Compound, Symmetry, Theory, Result, experiment
Cu3Ni2Y2, "C2/m, No. 12", r2SCAN, maximum ρλ over the transport axes 28.9 ×10⁻¹⁶ Ω m², -
Ba3Bi2Pd4, "C2/m, No. 12", r2SCAN+rVV10, heat of formation -0.73 eV per atom, -
Se2Te, "P2, No. 3", r2SCAN+rVV10, C46 7.4 GPa, -
Ba3SrCa, Cmcm, r2SCAN, number of 5p electrons per barium atom in filled states 6.0; centre of gravity of the occupied Ba 5p states with respect to the Fermi energy -14.60 eV, -
BeKPuSe3, "P21/m, No. 11", r2SCAN+rVV10, atomic volume 27.8 Å^3/atom, -
AgCuZr6, "I4/mmm, No. 139", r2SCAN, ε2^inter(3 eV) 13; ε2^inter(5 eV) 8.6, -
Al3Ca, "R-3m, No. 166", r2SCAN, number of 3p electrons per aluminum atom in filled states 2.4; centre of gravity of the occupied Al 3p states with respect to the Fermi energy -3.41 eV, -
B2HfRu5V2, "P4/mbm, No. 127", r2SCAN, maximum ρλ over the transport axes 85.4 ×10⁻¹⁶ Ω m², -
Sr2Cu4Zn3Ga, P-4m2, r2SCAN, NN Cu–Zn separation 2.47 Å; NN Cu–Ga separation 2.50 Å; NN Sr–Cu separation 3.23 Å, -
La6N3S2Se, "C2/m, No. 12", r2SCAN, NN La–N separation 2.61 Å; NN La–S separation 2.96 Å; NN La–Se separation 3.02 Å, -
As7Eu4Ir8, "P21/m, No. 11", r2SCAN, density of states at the Fermi level with spin-orbit coupling 0.77 per eV per atom, -
B2CI5La4, "C2/m, No. 12", r2SCAN+rVV10, density of states at the Fermi level with spin-orbit coupling 0.11 per eV per atom, -
ordered Mg0.2Zn0.8Au, "P4/mmm, No. 123", r2SCAN, maximum ρλ over the transport axes 12.3 ×10⁻¹⁶ Ω m², -
Pd3SiSr4, "Pmm2, No. 25", r2SCAN, atomic volume 28.3 Å^3/atom, -
C10H10BrNO3S, "P-1, No. 2", r2SCAN+rVV10, average C Bader charge 0.14 e; average H Bader charge 0.09 e; average O Bader charge -1.31 e; average N Bader charge -1.39 e; average S Bader charge 3.12 e; average Br Bader charge -0.09 e, -
C10H8N4O6V, "P21, No. 4", r2SCAN+rVV10, atomic volume 10.3 Å^3/atom, -
Co2RhSe4, "P-1, No. 2", r2SCAN, "bare plasma frequency ωpl 2.08 eV; vF,rms 2.89 ×10⁵ m/s; ρ·λ 36.2 ×10⁻¹⁶ Ω m²; lowest Drude plasma frequency 1.09 eV; maximum plasma energy ħω_p 2.86 eV; ρ × λ (best axis) 19.8 ×10⁻¹⁶ Ω m²", -
AlPd2Sc2, "C2/c, No. 15", r2SCAN, mean Bader atomic volume of scandium 11.9 Å³; mean Bader atomic volume of palladium 26.3 Å³; mean Bader atomic volume of aluminum 14.8 Å³, -
C2SbSnV4, "P-6m2, No. 187", r2SCAN, volume-normalized absorption cross section of a small nanosphere in water (400–700 nm) 15 μm²/μm³; volume-normalized absorption cross section of a small nanosphere in water (700–1350 nm) 5.0 μm²/μm³, -
Ga7GeSr2, "P-4m2, No. 115", r2SCAN, unscreened free-carrier plasma energy ħω_p 5.44 eV; minimum unscreened ħω_p over polarizations 2.05 eV; lowest plasmon energy ħω_pl 12.97 eV; opaque-surface solar absorptance α_sol 37 %; visible transmittance T_vis at a film thickness of 10 nm 18 %; hyperbolic bandwidth 0.00 eV, -
Cl3K2N3O6Pt, "P21/m, No. 11", r2SCAN, NN N–O separation 1.21 Å; NN Pt–N separation 2.06 Å; NN Pt–Cl separation 2.38 Å; NN K–O separation 2.78 Å, -
Ag2InY5, "I4/mcm, No. 140", r2SCAN, heat of formation -0.32 eV per atom, -
BaF5V, "P212121, No. 19", r2SCAN+U, NN V–F separation 1.89 Å; NN Ba–F separation 2.66 Å, -
Sr7Ru4O19, C2/m, r2SCAN, magnetic moment 0.00 μ_B/atom, -
C6H18N2O10Te2V2, P21/c, r2SCAN+U+rVV10 shifted to the HSE06 gap, static refractive index n(0) 1.87; high-frequency dielectric constant 3.51; real part of the complex refractive index at 589 nm 1.92; birefringence in the long-wavelength limit 0.090; birefringence value (Δn) at λ = 589 nm 0.108; constringence 25, -
CrO7SbY2, "Imma, No. 74", r2SCAN+U, magnetic moment on the chromium atom 2.48 μ_B, -
Sr3In2Bi3, Cmcm, r2SCAN+rVV10, "bare plasma frequency ωpl 1.69 eV; vF,rms 4.05 ×10⁵ m/s; ρ·λ 75.2 ×10⁻¹⁶ Ω m²; lowest Drude plasma frequency 1.00 eV; maximum plasma energy ħω_p 2.15 eV; ρ × λ (best axis) 46.9 ×10⁻¹⁶ Ω m²", -
Ag2CrO5, C2/c, r2SCAN, Pugh ratio (K/G) 3.30; P-wave velocity VP 4.10 km/s; transverse wave speed cT 1.90 km/s; average sound velocity 2.14 km/s; Debye temperature (ΘD) 265 K; minimum lattice thermal conductivity κ_min 0.76 W/(m·K), -
IrPSe, "Pbca, No. 61", r2SCAN, shear modulus 112 GPa; Young's modulus 275 GPa; Poisson ratio 0.23; volumetric mass density 9.90 g/cc; bulk modulus under hydrostatic loading 171 GPa; A^U 0.31, "IrPSe (pyrite type, P213): density = 10.3 g/cm³ (298 K, ordered, X-ray density)"
In15O24Sn, "C2, No. 5", r2SCAN, "bare plasma frequency ωpl 2.34 eV; vF,rms 9.24 ×10⁵ m/s; ρ·λ 82.9 ×10⁻¹⁶ Ω m²; lowest Drude plasma frequency 2.34 eV; maximum plasma energy ħω_p 2.34 eV; ρ × λ (best axis) 82.7 ×10⁻¹⁶ Ω m²", -
FeNi2, "C2/m, No. 12", r2SCAN, C11 265 GPa; C12 160 GPa; C13 167 GPa; C22 331 GPa; C23 94.2 GPa; C33 364 GPa, -
Mg2MoO6Ta, "P21/m, No. 11", HSE06, calculated band gap Eg 2.51 eV, -